DFT results

formula	space group	theory	lowest optical phonon frequency at Γ (imaginary shown as negative) [cm⁻¹]
S3 Se3 V2 Zr1	P3m1, No. 156	rVV10	-90.54
Hg2Zn3S4Se	R3m	PET-OMat-S (machine-learned potential)	21.88